Computed values

crystal  space group  system  method  remark  result
InP  P63mc  wurtzite structure, in shear on (0001) along [1-100], other stresses relaxed  HSE06 on r²SCAN geometries  the same calculation in r2SCAN missed its lab check  theoretical strength in shear τth (estimated at the strain of the r²SCAN stress peak) 6.17 GPa
copper (Cu)  Fm3̄m  under (111)[11̄0] shear, all other stress components relaxed  RPBE  the same calculation in r2SCAN missed its lab check  ideal shear strength τ_max (first peak of true stress vs. strain) 2.37 GPa